Calculated properties

crystal & space group & case & method & remark & result & experimental value \\
\hline
Pd3Ni7 & P-6m2 & Zn substituting for Ni (site 4 of 4), 3.57% Zn & DFT (PBEsol) & - & electronic DOS in a window of about ±0.4 eV centered on the Fermi energy 1.554 states/eV per atom; spin polarisation of the electronic states near the Fermi level -57.54 %; net spin magnetic moment per cell 20.08 μ_B; largest on-site spin moment 0.776 μ_B & - \\
RhPt2Zn4 & I4/mmm & neutral Rh vacancy, 28-atom cell & r2SCAN meta-GGA & - & avg. 1NN radial relaxation around the defect (+ outward, − inward) -0.017 Å; greatest distance moved by any host atom 0.059 Å & - \\
Sn6SiO8 & I-4m2, no. 119 & Ga_Sn, site fraction 1/12 & r2SCAN meta-GGA & - & a-axis lattice constant 7.328 Å; c-axis length 10.14 Å; average distance from the dopant site to its 2 nearest neighbors 1.876 Å; relative change in volume per atom -2.000 % & - \\
Sc6CuSe2 & P-62m & - & r2SCAN meta-GGA & - & mass density 4.566 g/cm³; mean nearest-neighbour distance 2.783 Å; a-axis lattice constant 7.492 Å; c-axis length 3.674 Å; Se–neighbour distance averaged over the 9 closest atoms 2.905 Å & - \\
antifluorite dimagnesium carbide & - & (110) face, slab thickness = 7.7 Å & HISS & - & calculated lowest direct bandgap 1.235 eV & - \\
EuFe2P2 & I4/mmm, no. 139 & (101) face, slab thickness = 10.6 Å & r2SCAN meta-GGA & - & surface formation energy 1.24 J/m2 & - \\
Mg14YMn & P-6m2, no. 187 & - & PBEsol+DMFT & - & max. long-lived d moment (PM state) 3.700 μ_B; maximum equal-time d-shell moment 3.768 μ_B & - \\
ZrIr2Zn & Fm-3m, no. 225 & - & HSE06 hybrid DFT & - & electronic DOS in a window of about ±0.4 eV centered on the Fermi energy 0.091 states/eV per atom & - \\
In3SeF7 & - & Br_F (site 1 of 3) in a sheet, site fraction 1/21 & HISS & doubtful & electron affinity χ 3.61 eV & - \\
ZrTi3Ge2 & Fmm2, no. 42 & - & AM05 & doubtful: it includes the strain energy of another functional's geometry & ΔH_f -0.65 eV/atom & - \\
UCu2Ge2 & I4/mmm, no. 139 & (100) face, slab thickness = 4.0 Å & HSE06 hybrid DFT & - & calculated bandgap 0.00 eV & bulk UCu2Ge2 (ThCr2Si2 type, I4/mmm): band gap = 0 eV (a metal, no gap) \\
Na2CdBr2Cl2 & Cmmm, no. 65 & - & DFT (PBEsol) & - & Cl–neighbour distance averaged over the 4 closest atoms 2.765 Å & - \\
Sr3LaTa2Fe2O12 & P1, no. 1 & - & DFT (PBEsol) & doubtful: two programs disagree under PBEsol & electronic DOS in a window of about ±0.4 eV centered on the Fermi energy 0.269 states/eV per atom; spin polarisation of the electronic states near the Fermi level -98.87 % & - \\
Cd4ZnTe5 & I-4, no. 82 & - & r2SCAN meta-GGA & - & a-axis lattice constant 10.22 Å; c-axis length 6.472 Å & - \\
Ru4RhNi & P3m1, no. 156 & (11-20) face, slab thickness = 6.7 Å & HSE06 hybrid DFT & - & electronic DOS in a window of about ±0.2 eV centered on the Fermi energy 0.837 states/eV per atom & - \\
BaAgBiS3 & P2_1/m, no. 11 & (010) face, slab thickness = 8.2 Å & optB88-vdW & - & electron affinity χ 3.36 eV & - \\
LiMoS2 & P-1, no. 2 & Se_S (site 3 of 4), site fraction 1/24 & r2SCAN meta-GGA & - & a-axis lattice constant 6.279 Å; b lattice parameter 6.654 Å; c-axis length 6.790 Å; average distance from the dopant site to its 6 nearest neighbors 2.595 Å; relative change in volume per atom 0.668 % & - \\
Nb4Ru8Li3In & Pm-3m & - & PET-MAD-S 1.6 (machine-learned potential) & - & bulk modulus B 184 GPa & - \\
ScBr2I & C2/m & sheet, 2 layers & HSE06+D3 & - & calculated bandgap 3.82 eV & - \\
La6Al2O & Fm-3m, no. 225 & V_O×, 36-atom supercell, elemental reference states & DFT (PBEsol) & - & ΔE_f 4.89 eV & - \\
Sn3Ge2SiN8 & R3m & neutral N vacancy (site 3 of 4), 56-atom cell & HSE06 hybrid DFT & - & calculated widest band gap in the vicinity of the Fermi level 0.806 eV; calculated energy gap between occupied and unoccupied states 0.158 eV; largest on-site spin moment 0.124 μ_B & - \\
WZn6 & Fm-3m, no. 225 & Cr_W, site fraction 1/4 & HSE06 hybrid DFT & doubtful & ΔE_sub -0.08 eV & - \\
Cs2CuMnCl6 & I4/mmm, no. 139 & (100) face, slab thickness = 3.6 Å & HSE06 hybrid DFT & - & calculated bandgap 2.35 eV & - \\
BaMnIrAs2 & I-4m2, no. 119 & (100) face, slab thickness = 7.9 Å & DFT (PBEsol) & not the ground state & WF 3.52 eV & - \\
MgPd6Zn5 & Cmmm & (010) surface, 18.4 Å film & vdW-DF3-opt1 & doubtful: it includes the strain energy of another functional's geometry & surface formation energy 1.65 J/m2 & - \\
Ga4BP4Sb & - & (11-20) slab, ~8 Å thick, indexed on the ordered crystal's axes & MS-PBEl & - & electron affinity χ 4.21 eV & - \\
Hf4FePt & P4/mcc, no. 124 & (101) face, slab thickness = 6.3 Å & r2SCAN+rVV10 & - & surface formation energy 2.27 J/m2 & - \\
Cd5Zn3Se8 & P3m1, no. 156 & V_Se× (site 4 of 8), 48-site supercell & DSH+SOC & - & calculated widest band gap in the vicinity of the Fermi level 2.017 eV; calculated energy gap between occupied and unoccupied states 2.017 eV & - \\
SrPdPt2O6 & Cmmm, no. 65 & Bi_Pd, site fraction 1/4 & r2SCAN meta-GGA & doubtful: a missing or small moment may come from starting with too little spin, or none & calculated energy gap between occupied and unoccupied states 0.000 eV & - \\
MgCdTe2 & Pmc21 & (110) surface, 7.9 Å film & HSE12s & - & ionisation energy 6.12 eV & - \\
HfTa3Mn2Au18 & I4mm, no. 107 & - & DFT (PBEsol) & - & electronic DOS in a window of about ±0.4 eV centered on the Fermi energy 1.028 states/eV per atom; spin polarisation of the electronic states near the Fermi level -15.47 %; largest on-site spin moment 4.262 μ_B; enthalpy of mixing ΔH_mix from the P4/mmm end members Hf2MnAu9 and Ta2MnAu9 -0.782 meV atom⁻¹ & - \\
MnFe4B2P & Fmmm, no. 69 & Re_Mn, site fraction 1/4 & HISS & - & electronic DOS in a window of about ±0.4 eV centered on the Fermi energy 0.266 states/eV per atom; spin polarisation of the electronic states near the Fermi level -11.02 %; net spin magnetic moment per cell 48.75 μ_B; largest on-site spin moment 3.272 μ_B & - \\